| Compound | System | Theory | Remark | Decadic logarithm of the uptake rate ratio r(W(110))/r(Si₂N₂O) at 150 °C | Decadic logarithm of the uptake rate ratio r(W(110))/r(Si₂N₂O) at 250 °C | Decadic logarithm of the uptake rate ratio r(W(110))/r(Si₂N₂O) at 350 °C |
|---|---|---|---|---|---|---|
| bare W(110) versus amorphous Si2N2O with 1.7 NH2, 3.4 OH and 3.4 NH per nm² | initial uptake of tetrakis(dimethylamido)hafnium after the inhibitor aniline (100 Pa; a layer with a one-molecule gap in each cell wherever it stays), precursor at 10 Pa | transition-state theory on optB88-vdW//r2SCAN+rVV10 (no better than guessing on published processes) | r2SCAN+rVV10 missed its lab check on sticking probabilities; first steps on ideal surfaces, not a film's selectivity; one patch of a glass that a learned potential made; the slab has a lower form; this approach missed its lab check on selectivity; uptake on W(110) may be too high | 0.0 | 0.9 | 2.8 |